1. Si dangling bond (backed by two Si and one O) with added NH2 near the interface of HfO2/SiO2 on Si(001), depth 0.5 Å in the Si, lower (001) face against SiO2, interface 4: HSE06 hybrid DFT (remark: one site in one model; the site was built around H, so may be tight; a lower structure may be missing; its depth differs with its charge; not checked against measurements) passivation energy relative to molecular N2 and H2, E_F at Si mid-gap, negative when exothermic -2.79 eV, ΔE_pass (from NH3, 1/2 H2 released, E_F at Si midgap, negative if exothermic) -1.68 eV